We ran r²SCAN molecular dynamics on the recoil ejection of Cl from the surface of amorphous HfO2 slab, bare before 0.8 HCl per nm² were added (single trajectory, topmost Cl bonded to 1 surface Hf atom and given 6.135 eV of kinetic energy along the outward normal, 1.19 nm² supercell, T = 0 K) (remark: a learned potential made the glass) and found that its normal component of the Cl kinetic energy after 10.3 fs is 5.23 eV, its normal component of the Cl kinetic energy after 19.3 fs is 4.26 eV, its normal component of the Cl kinetic energy after 29.8 fs is 3.43 eV, its normal component of the Cl kinetic energy after 41.8 fs is 2.79 eV, its normal component of the Cl kinetic energy after 55.3 fs is 2.31 eV and its normal component of the Cl kinetic energy after 70.3 fs is 1.96 eV.